## orthorhombic C₁₂H₈N₄O in Fdd2, no. 43
r2SCAN+rVV10 shifted to the HSE06 gap results
RI at 589 nm (along a): 1.71
index of refraction for b-polarized light (589 nm): 1.80
RI at 589 nm (along c): 1.96

## trigonal IrNiAgF₆ in P3̄1c, no. 163
r2SCAN+U shifted to the HSE06 gap results
ordinary-ray index of refraction at a wavelength of 589 nm: 1.68
RI at 589 nm (along c): 1.65

## Rb2CaSnO4 in I-4
r2SCAN shifted to the HSE06 gap results
ordinary-ray index of refraction at a wavelength of 589 nm: 1.72
RI at 589 nm (along c): 1.70

## rhombohedral Sr₂NaCsCl₆ in R3, no. 146
r2SCAN+rVV10 shifted to the HSE06 gap results
ordinary-ray index of refraction at a wavelength of 589 nm: 1.63
RI at 589 nm (along c): 1.62

## triclinic C₁₀H₁₇NO in P1̄, no. 2
r2SCAN+rVV10 shifted to the HSE06 gap results
index of refraction at 589 nm for light polarized 32° from the c-axis: 1.58
n(589 nm) at 20° from the b axis: 1.65
refractive index at 589 nm for light polarized at 30° to a: 1.98

## tetragonal SnMgK₂Po₄ in I4̄2m, no. 121
r2SCAN shifted to the HSE06 gap with spin–orbit coupling results
ordinary-ray index of refraction at a wavelength of 589 nm: 2.63
RI at 589 nm (along c): 2.75

## monoclinic PaZnCl₆ in C2/m, no. 12
r2SCAN+rVV10 shifted to the HSE06 gap results
index of refraction for b-polarized light (589 nm): 1.80
index of refraction at 589 nm for light polarized 39° from the c-axis: 1.86
refractive index at 589 nm for light polarized at 22° to a: 1.87

## monoclinic C₁₃H₇F₆N₅ in C2/c, no. 15
r2SCAN+rVV10 shifted to the HSE06 gap results
index of refraction at 589 nm for light polarized 30° from the c-axis: 1.48
index of refraction for b-polarized light (589 nm): 1.85
refractive index at 589 nm for light polarized at 53° to a: 2.00

## monoclinic BiPrK₂S₄ in P2/m, no. 10
r2SCAN+rVV10 shifted to the HSE06 gap results
refractive index at 589 nm approximately along c*: 2.46
refractive index at 589 nm for light polarized at 3° to a: 2.70
index of refraction for b-polarized light (589 nm): 2.74

## H2SO5 in Pbca
r2SCAN+rVV10 shifted to the HSE06 gap results
RI at 589 nm (along a): 1.68
index of refraction for b-polarized light (589 nm): 1.56
RI at 589 nm (along c): 1.53

## rhombohedral Mo₂Ta₂O₁₁ in R3̄m, no. 166
r2SCAN+rVV10 shifted to the HSE06 gap results
ordinary-ray index of refraction at a wavelength of 589 nm: 2.13
RI at 589 nm (along c): 2.15

## orthorhombic Ag₂SrSiS₄ in I222, no. 23
r2SCAN shifted to the HSE06 gap results
RI at 589 nm (along a): 2.58
index of refraction for b-polarized light (589 nm): 2.54
RI at 589 nm (along c): 2.40

## trigonal PtP₂O₆F₂ in P3̄, no. 147
r2SCAN+rVV10 shifted to the HSE06 gap results
ordinary-ray index of refraction at a wavelength of 589 nm: 1.86
RI at 589 nm (along c): 1.76

## triclinic PuCsBr₅ in P1̄, no. 2
r2SCAN+rVV10 shifted to the HSE06 gap results
refractive index at 589 nm for light polarized at 41° to a: 2.11
index of refraction at 589 nm for light polarized 41° from the c-axis: 2.14
n(589 nm) at 6° from the b axis: 2.32

## orthorhombic CdBa₂P₂ in Cmc2₁, no. 36
r2SCAN+rVV10 shifted to the HSE06 gap results
RI at 589 nm (along a): 3.62
index of refraction for b-polarized light (589 nm): 3.51
RI at 589 nm (along c): 3.53

## monoclinic MoSrO₃ in C2/m, no. 12
r2SCAN+U shifted to the HSE06 gap results
RI at 589 nm (along a): 0.65
index of refraction for b-polarized light (589 nm): 2.60
refractive index along c* at a wavelength of 589 nm: 2.63

## monoclinic Sn₃Mn₂O₈ in C2/m, no. 12
r2SCAN+U shifted to the HSE06 gap results
refractive index n for 589 nm light polarised nearly normal to the b–c plane: 1.91
index of refraction at 589 nm for light polarized 9° from the c-axis: 1.96
index of refraction for b-polarized light (589 nm): 1.97

## triclinic Na₂CuSe₂O₈ in P1̄, no. 2
r2SCAN shifted to the HSE06 gap results
index of refraction at 589 nm for light polarized 26° from the c-axis: 1.59
refractive index at 589 nm for light polarized at 17° to a: 1.68
n(589 nm) at 34° from the b axis: 1.69

## monoclinic ScYNa₂O₄ in P2/m, no. 10
r2SCAN shifted to the HSE06 gap results
refractive index along c* at a wavelength of 589 nm: 1.78
index of refraction for b-polarized light (589 nm): 1.88
RI at 589 nm (along a): 1.88

## monoclinic ZrTl₂I₂Cl₄ in C2/m, no. 12
r2SCAN+rVV10 shifted to the HSE06 gap results
refractive index at 589 nm for light polarized at 3° to a: 2.27
index of refraction for b-polarized light (589 nm): 2.28
refractive index at 589 nm approximately along c*: 2.32

## monoclinic Cu₂TeS₃ in Cc, no. 9
r2SCAN shifted to the HSE06 gap results
index of refraction at 589 nm for light polarized 13° from the c-axis: 3.79
index of refraction for b-polarized light (589 nm): 4.36
refractive index at 589 nm for light polarized at 31° to a: 4.43

## monoclinic MgCeNa₂S₄ in P2/m, no. 10
r2SCAN shifted to the HSE06 gap results
index of refraction at 589 nm for light polarized 32° from the c-axis: 2.36
index of refraction for b-polarized light (589 nm): 2.61
refractive index at 589 nm for light polarized at 13° to a: 2.72

## Rb2TlPbF6 in C2
r2SCAN shifted to the HSE06 gap results
index of refraction at 589 nm for light polarized 19° from the c-axis: 0.91
index of refraction for b-polarized light (589 nm): 1.40
refractive index at 589 nm for light polarized at 16° to a: 1.49

## monoclinic HoLaNa₂Te₄ in P2/m, no. 10
r2SCAN+rVV10 shifted to the HSE06 gap results
refractive index along c* at a wavelength of 589 nm: 2.77
index of refraction for b-polarized light (589 nm): 3.04
RI at 589 nm (along a): 3.06